## perovskite SmInO3
DFT (r2SCAN) results
incompressibility: 166 GPa

## Li9Pt2Ir8Te20 (P-3m1, trigonal)
r2SCAN+rVV10 results
incompressibility: 58 GPa

## ScGeTe3 (P-31m, trigonal)
r2SCAN+rVV10 results
incompressibility: 26 GPa

## SrSc8As4Se6 (P2/m)
DFT (r2SCAN) results
incompressibility: 66 GPa

## MgNiIr4Zn2 (Pmm2, orthorhombic)
DFT (r2SCAN) results
incompressibility: 224 GPa

## Na3SbO (P1, triclinic)
DFT (r2SCAN) results
incompressibility: 24 GPa

## Al2SnSe2S2 (C2/c, monoclinic)
DFT-PBEsol results
incompressibility: 26 GPa

## GaIrV2O8 (C2/m)
r2SCAN+U results
incompressibility: 111 GPa

## LiBiO2(OH)2 (C2/c, monoclinic)
r2SCAN+D4 results
incompressibility: 51 GPa

## Ni4VW3O16 (P2, monoclinic)
DFT (r2SCAN) results
incompressibility: 180 GPa

## KLiMnAs2O6 (P21, monoclinic)
r2SCAN+U results
incompressibility: 36 GPa

## Pd2PTe3 (P-3m1, trigonal)
DFT (r2SCAN) results
incompressibility: 46 GPa

## LiHgBO3 (C2/c, monoclinic)
DFT (r2SCAN) results
incompressibility: 70 GPa

## Zr3O (R-3, rhombohedral)
DFT (r2SCAN) results
incompressibility: 140 GPa

## Ra3SnSi3Se (C2/m, monoclinic)
r2SCAN+rVV10 results
incompressibility: 34 GPa

## Sr4Zr3O10 (Pbca)
DFT (r2SCAN) results
incompressibility: 144 GPa

## CsLa2Te3 (P63/mmc, hexagonal)
r2SCAN+rVV10 results
incompressibility: 35 GPa

## BaSrCaH4Cl2 (I4mm, tetragonal)
DFT (r2SCAN) results
incompressibility: 41 GPa

## ScZrCo2Si2 (P21/m, monoclinic)
DFT (r2SCAN) results
incompressibility: 148 GPa

## Mn4Ni7Sn6 (Im-3m, cubic)
DFT (r2SCAN) results
incompressibility: 116 GPa

## thorium titanate (ThTi2O6) (C2/m, monoclinic)
DFT (r2SCAN) results
incompressibility: 162 GPa

## Ti4Au6N3 (R-3m, rhombohedral)
DFT (r2SCAN) results
incompressibility: 183 GPa

## Na3ReO5 (P3121, trigonal)
DFT (r2SCAN) results
incompressibility: 50 GPa

## RaHfN2 (R-3m, rhombohedral)
r2SCAN+rVV10 results
incompressibility: 151 GPa

## Ga4AsP3 (P-43m, cubic)
r2SCAN+rVV10 results
incompressibility: 86 GPa

## V4O9 (C2/c, monoclinic)
r2SCAN+U results
incompressibility: 42 GPa

## Ca9YCu8O16Cl4 (Cmmm, orthorhombic)
r2SCAN+rVV10 results
incompressibility: 102 GPa

## Y12Bi3PdSe8 (C2/m)
r2SCAN+rVV10 results
incompressibility: 73 GPa

## CdGaON (Pca21, orthorhombic)
DFT (r2SCAN) results
incompressibility: 148 GPa

## K5Ba3Bi4Hf4O24 (P-43m, cubic)
DFT (r2SCAN) results
incompressibility: 148 GPa

## Sn3Te4 (R-3m, rhombohedral)
r2SCAN+rVV10 results
incompressibility: 33 GPa

## ZnSn3O7 (P63, hexagonal)
DFT (r2SCAN) results
incompressibility: 175 GPa